Simulation summary

## Zr2MoGe2(1 0 0) in P4/mbm, 13.6 Å film
vdW-DF3-opt2 results
remark: doubtful: it includes the strain energy of another functional's geometry
γ_surf: 2.46 J m-2

## Sb3Te2Se2 in C2/m
optB88-vdW results
DOS near EF (about ±0.2 eV): 0.392 states/eV per atom

## Au3Ag2(1 1 0) in P4/m, 4.5 Å film
DFT (PBEsol) results
γ_surf: 1.26 J m-2

## MnNi2(0 0 1) in I41/amd, 21.5 Å film
hybrid DFT (HSE06) results
calculated bandgap energy: 0.00 eV